DFT results

DFT-r2SCAN gives Cl-doped amorphous In-Ga-O (one Cl_O, In:Ga = 2:1) (remark: a learned potential made the glass; not checked against measurements; only 4 of 8 sites gave a value; the sites that gave a value needn't be typical) a standard deviation over sites of the reaction energy for filling the O vacancy from ½Cl2 (charge +2 when empty, +1 when filled, Fermi level at the CBM) of 0.28 eV.